Simulation summary

| crystal | system | functional | d(H–S) at the defect [angstrom] | total spin moment m_spin [μ_B] |
|---|---|---|---|---|
| 2H-MoS2 | Se-H pair (Se(S)–H(i)), 2H structure with measured lattice constants, Cs-symmetric defect in charge state -1 | r2SCAN | 1.438 | 0 |